Computed values

PBEsol run on FeIr3 intermetallic in Pm-3m, under uniaxial strain of +1.6% in the [001] direction, other dimensions fixed finished: mean nearest-neighbour distance = 2.665 Å, minimum distance from Fe to its nearest neighbors = 2.665 Å, maximum distance from Fe to its first-shell neighbors = 2.686 Å